{"formula": "a-InGaZnO₄ functionalized with OH at 6.9 groups/nm²", "case": "surface Ga atom (bonded to 4 O, and to N of the adsorbate; 1.1 Å below the adsorbate-free surface's top heavy atom) beside the adsorbed product of the step O-Ga(NMe2)2* + H2O → O-Ga(NMe2)(OH)* + HNMe2 (earlier: Ga(NMe2)3 monomer binds at O-H and loses NMe2 as HNMe2), surface coverage 0.86 nm⁻²", "xc": "r²SCAN ΔSCF on r²SCAN+rVV10 geometries", "remark": "its lab check passed, but had no case like this; one small patch, and a learned potential made the glass; the surface is metastable, as it has a lower form; its calibration, in a metal, may not carry over; the product may have lower forms", "Ga 2p3/2 core ionization energy (relative to the vacuum level of the surface with no adsorbate, calibrated using one experimental peak) [eV]": 1122.00}
{"formula": "fluorinated β-Ga₂O₃(010) bearing 2.9 terminal and 8.7 bridging F per square nanometre", "case": "surface Ga atom (bonded to 5 O and F; 2.9 Å below the adsorbate-free surface's top heavy atom) beside reacted SiMe3Cl (split into C3H9Si (on F) and Cl (on Ga)), surface coverage 0.73 nm⁻²", "xc": "HSE06 ΔSCF on r²SCAN+rVV10 geometries", "remark": "its lab check passed, but had no case like this; the surface is metastable, as it has a lower form; its calibration, in a metal, may not carry over; other products may be lower", "Ga 2p3/2 core ionization energy (relative to the vacuum level of the surface with no adsorbate, calibrated using one experimental peak) [eV]": 1124.80}
{"formula": "(10-10) surface of GaN with one NH₂ group bound to each outermost gallium atom and one hydrogen atom to each outermost nitrogen atom", "case": "surface Ga atom (bonded to 3 N, and to N of the adsorbate; 1.8 Å below the adsorbate-free surface's top heavy atom) beside the adsorbed product of the step NH2* + N2H4 → NHNH2* + NH3, surface coverage 1.01 nm⁻²", "xc": "r²SCAN ΔSCF on r²SCAN+rVV10 geometries", "remark": "its lab check passed, but had no case like this; its calibration, in a metal, may not carry over; the product may have lower forms", "Ga 2p3/2 core ionization energy (relative to the vacuum level of the surface with no adsorbate, calibrated using one experimental peak) [eV]": 1121.13}